Computed values

We ran r²SCAN+SOC on HfTiN (Cmmm) (-2.4% uniaxial strain along [010]) and found that its electronic density of states near the Fermi level (within about 0.2 eV) is 0.405 states/eV per atom.

When SiSn (C2/c) is calculated with DFT-PBE, the cell volume per atom is 27.4 Å³/atom.

We ran WC on CaC2-type barium peroxide and found that its directionally averaged hole effective mass (harmonic mean) is 2.992 m_0.

When Zr3NbO8 (Pmmm) is calculated with rSCAN (remark: doubtful: it includes the strain energy of another functional's geometry), the enthalpy of formation is -3.46 eV/atom.

When Ni2AlAs (Pmc2_1) (biaxial ε∥ = -2%, (010) plane) is calculated with PET-OMat-S (machine-learned potential), the cell volume per atom is 13.3 Å³/atom.

We ran MACE-MPA-0 (machine-learned potential) on Mg4Ta2Se9 (P-3c1) (remark: without LO-TO splitting) and found that its highest optical phonon frequency at Γ is 236 cm-1.

We ran optB88-vdW on Ag2PdO2 (Immm) and found that its calculated band gap is 0.00 eV.

We ran DFT-HSE06 on Al8AsPSb6 (Amm2) (+5.4% shear deformation between [001] and [100]) and found that its calculated minimum vertical band gap is 1.359 eV.

We ran DFT-PBEsol on MoP (P63/mmc) and found that its length of lattice vector a is 3.204 Å, its c lattice constant is 12.74 Å, its mass density is 7.447 g/cm³, its nearest-neighbor distance averaged over all atoms is 2.437 Å, its min. Mo–1NN distance is 2.433 Å and its longest Mo–neighbour distance in the first coordination sphere is 2.448 Å. Experimentally, MoP (P-6m2) has a density of 7.34 g/cm³.

When In2AlP2As (Cm) (under uniaxial strain of -2% in the [010] direction) is calculated with DFT-PBEsol, the length of lattice vector a is 13.63 Å, the unit-cell edge length b is 4.018 Å, the c lattice constant is 5.862 Å, the mass density is 4.500 g/cm³, the nearest-neighbor distance averaged over all atoms is 2.439 Å and the min. Al–1NN distance is 2.359 Å.

We ran DFT-PBEsol on HgGeO3 (R32) (at a pressure of 3 GPa) and found that its calculated band gap is 0.00 eV.

We ran DFT-PBEsol on MgZnSiO4 (I2_12_12_1) and found that its conduction-band effective mass is 0.37 m_0.

We ran PET-OMat-S (machine-learned potential) on Fe5Co2 (Fmmm) (biaxial ε∥ = -1.2%, (001) plane) and found that its E_strain is 3.287 meV/atom and its average in-plane stress (σxx + σyy)/2 (tensile > 0) is -3.928 GPa.

When AuBiPF (P3m1) is calculated with PBEsol+D3(BJ), the electronic density of states near the Fermi level (within about 0.2 eV) is 0.505 states/eV per atom and the ⟨vF⟩ is 5.347 10⁵ m/s.

We ran DFT-PBEsol on VTaSe4 (P-6m2) (biaxially strained by +1.6% in the (0001) plane, cell otherwise fixed) and found that its net spin moment is 0.15 μB/atom.

When B4 magnesium selenide is calculated with DFT-HSE06, the calculated minimum vertical band gap is 3.531 eV. In the lab, MgSe (zinc blende, F-43m) shows a band gap of 4.05 eV (300 K).